compound, case, theory, remark, result
"PtSi(011) (axes b < a < c), Si-terminated, with an atomic F adlayer", 1.58 nm² of surface per periodic cell, rev-vdW-DF2, "not checked against measurements; the surface itself rearranges; may be far too high, as forms that rebuild the surface were set aside", "mean reaction energy per adsorbate for forming the adlayer from F₂(g), at 6.3 nm⁻² -4.32 eV; mean reaction energy per adsorbate for forming the adlayer from F₂(g), at 10.1 nm⁻² -3.87 eV"
monoclinic zirconium oxide, "Rh_Zr center, using elemental reference phases for the atomic chemical potentials", rev-vdW-DF2 with HSE06 band edges, not checked against measurements, formation energy with the Fermi level at midgap 9.23 eV; thermodynamically stable charge state at E_F = E_VBM + E_g/2 -1 e
gas-phase dissociative ionization e⁻ + Mo(MeCp)(CO) → Mo(MeCp)⁺ + CO + 2 e⁻, -, B2GP-PLYP-D3(BJ)//ωB97X-D3(BJ), not checked against measurements; a ground state's spin is unsure; spin-contaminated, thermochemical threshold E_th(0 K) 8.03 eV
free pair of neutral ruthenium and rhenium atoms, "lowest electronic state found, relative to the separated-atom limit", scalar-relativistic MP2, "not checked against measurements; lacks spin-orbit coupling, which matters here", V(r = 1.2 Å) 80.32 eV; V(r = 1.3 Å) 45.66 eV; V(r = 1.4 Å) 24.25 eV; V(r = 2 Å) -0.669 eV